Calculated properties

ZrIr4Sn6 (space group I-42m) | r²SCAN | reflectance at 450 nm 46 % | reflectance at 550 nm 42 % | reflectance at 633 nm 39 % | reflectance at 650 nm 40 %
RhPdZnGa (space group No. 99) | r²SCAN | unscreened Drude plasma energy 5.53 eV | minimum unscreened ħω_p over polarizations 4.81 eV | position of the lowest plasmon resonance 13.92 eV | −ε_1/ε_2 at 633 nm 0.20 | solar absorptivity of the opaque material 42 % | luminous transmittance of a 10 nm thick film 34 %
Ba2GeO2Te2 (space group No. 11) | r2SCAN+rVV10 | germanium electric field gradient (V_zz) 3.11 ×10²¹ V/m² | asymmetry parameter of the electric field gradient at Ge 0.39 | unsigned quadrupole coupling constant (QCC) of Ge 14.7 MHz | highest-frequency Ge NQR line 2.43 MHz | oxygen electric field gradient (V_zz) 7.36 ×10²¹ V/m² | asymmetry parameter of the electric field gradient at O 0.08
LiPbVO5 (space group No. 15) | r²SCAN | formation enthalpy -1.92 eV per atom
Ga7Sn (space group No. 225) | r²SCAN | gallium 4s density of states at the Fermi energy per eV per gallium atom 0.13 | gallium 4p density of states at the Fermi energy per eV per gallium atom 0.26 | tin 5s density of states at the Fermi energy per eV per tin atom 0.10 | tin 5p density of states at the Fermi energy per eV per tin atom 0.32
Ir2Ge5 (space group C2/c) | HSE06 | calculated band-gap energy 0.00 eV
NaLiGa2Si4O12 (space group No. 5) | r²SCAN | Ga 4s orbital occupancy per atom 0.5 | gallium 4s band centre (filled states only, valence band top at zero) -6.14 eV | Ga 4p orbital occupancy per atom 0.8 | gallium 4p band centre (filled states only, valence band top at zero) -3.97 eV | Si 3p orbital occupancy per atom 0.9 | silicon 3p band centre (filled states only, valence band top at zero) -4.37 eV
Ba8RhAs3Br4 (space group No. 166) | r2SCAN+rVV10 | energy spacing of the two uppermost valence bands 0.00 eV
La2Fe2In (space group Immm) | r²SCAN | elastic tensor component C44 18.3 GPa | elastic tensor component C55 27.8 GPa | elastic tensor component C66 39.0 GPa
Ba7Sr2 (space group No. 189) | r²SCAN | Ba 5p orbital occupancy per atom 6.0 | barium 5p band centre (filled states only, Fermi level at zero) -14.68 eV
La3Ir2In3 (space group No. 189) | r²SCAN | ⟨V_Bader⟩(La) 22.1 Å³ | ⟨V_Bader⟩(Ir) 27.5 Å³ | ⟨V_Bader⟩(In) 28.3 Å³
Li3Dy2HoSe6 (space group No. 12) | r²SCAN | Dy 5d orbital occupancy per atom 1.8 | Ho 5d orbital occupancy per atom 1.8 | Se 4p orbital occupancy per atom 4.9 | selenium 4p band centre (filled states only, valence band top at zero) -1.89 eV
Ba4CaU3O12 (space group No. 12) | r2SCAN+U | volume 16.9 A^3/atom
Nb2NiOsSn2 (space group No. 122), 119Sn Mössbauer parameters | r²SCAN | tin isomer shift referenced to SnO2 or CaSnO3 1.43 mm/s | Sn quadrupole splitting -0.18 mm/s | tin electric field gradient (V_zz) 1.95 ×10²¹ V/m² | asymmetry parameter of the electric field gradient at Sn 0.86
ZrTiBi4 (space group I422) | r2SCAN+rVV10 | formation enthalpy -0.28 eV per atom
Ca2GaSn4 (space group I4/mmm) | r²SCAN | formation enthalpy -0.35 eV per atom
VMo14Cr (space group No. 123) | r²SCAN | volume 15.2 A^3/atom
Ba2AgO2Br (space group No. 166) | HSE06 | calculated minimum direct energy gap 4.00 eV | calculated E_g^SOC 3.95 eV
CaNiC2 (space group No. 38) | r²SCAN | bulk modulus B 120 GPa
LuSeAt (space group No. 59) | r2SCAN+rVV10 | electron effective mass parallel to the layers 0.56 m₀ | electron DOS mass m_de 1.2 m₀ | effective DOS N_c (T = 300 K) 3.3e+19 per cm³ | E_CB2 − E_CB1 0.00 eV | hole effective mass 0.45 m₀ | in-plane m_h* 0.36 m₀
Rb2CeCuF8 (space group No. 2) | r²SCAN | magnetic moment on the copper atom 0.74 μB
C16H18ClNO (space group No. 2) | r2SCAN+rVV10 | average C Bader charge 0.14 e | average H Bader charge 0.03 e | average O Bader charge -1.20 e | average N Bader charge -1.32 e | average Cl Bader charge -0.28 e
Sc6GaSb2 (space group P-62m) | r²SCAN | real dielectric function ε_1(633 nm) 1.3 | ε″(633 nm) 19
MgZnSeS (space group No. 156) | r²SCAN | in-plane electron effective mass m*_ab 0.20 m₀ | electron effective mass m_e* along the c direction 0.24 m₀